Calculated properties

Q: What does r2SCAN give for Ga$_2$NiYb (Cmcm, orthorhombic)?
A: The E$_f$ is -0.60 eV per atom.

Q: What does r2SCAN give for NaPF$_6$ (P4$_2$/mcm, tetragonal)?
A: The E$_f$ is -2.94 eV per atom.

Task: estimate the r2SCAN result for HfTaSe (P4/nmm).
Answer: E$_f$ -0.86 eV per atom

Q: What does r2SCAN give for LaRh2Zn (Cmcm)?
A: The E$_f$ is -0.50 eV per atom.

Experiment gives Ca2Fe2O5 (Pnma) a formation enthalpy of -511.3 kcal/mol (298 K).
Task: estimate the r2SCAN+U+rVV10 result for Ca2Fe2O5 (I-42m).
Answer: E$_f$ -2.34 eV per atom

Q: What does HSE06 give for Zn$_4$MgCaN$_4$ (P$\bar{3}$m1, trigonal)?
A: The E$_f$ is -0.29 eV per atom.

Task: estimate the r2SCAN+rVV10 result for YLaB$_2$N$_4$ (R32, rhombohedral).
Answer: E$_f$ -1.62 eV per atom

Task: estimate the r2SCAN result for Nb3Ni4IrPt2 (C2/m).
Answer: E$_f$ -0.45 eV per atom

Task: estimate the r2SCAN result for GaAuZn$_2$O$_4$ (R3m, rhombohedral).
Answer: E$_f$ -1.46 eV per atom

Task: estimate the r2SCAN result for ReRb$_2$OF$_4$ (Cmcm, orthorhombic).
Answer: E$_f$ -2.58 eV per atom

Q: What does r2SCAN give for ZrScEuLaO$_6$ (P2$_1$, monoclinic)?
A: The E$_f$ is -3.70 eV per atom.

Q: What does r2SCAN give for Rh$_2$Ba$_3$O$_7$ (I4/mmm, tetragonal)?
A: The E$_f$ is -2.00 eV per atom.